Computed values

* amorphous InGaZnO4 with a low mass density of 5.53 g cm⁻³, O atom (bonded to 1 In, 1 Ga and 1 Zn; 3.24 Å from the defect) at an O vacancy (charge +2; the missing O was bonded to 2 In and 1 Ga; nearest metals In at 2.4 Å, In at 2.5 Å, Ga at 2.9 Å, Ga at 3.0 Å and Zn at 3.1 Å): DFT-r2SCAN (remark: such values missed their lab check; a learned potential made the glass) NQCC C_Q for ¹⁷O 4.75 MHz, η (EFG) 0.30